crystal; system; theory; remark; reaction energy for filling the oxygen vacancy with ½N2 (charge state 0 → -1, Fermi level at the CBM, negative if favorable) [eV]; reaction energy for filling the oxygen vacancy with ½N2 (charge state +2 → -1, Fermi level at the CBM, negative if favorable) [eV]
N on O's site in amorphous InGaZnO4; at an O site originally bonded to Ga at 1.92 Å, Zn at 1.94 Å, Zn at 1.99 Å, Zn at 2.06 Å; DFT (r2SCAN); "a learned potential made the glass; not checked against measurements, and a related check on crystals missed; one site in one model"; -0.40; -0.52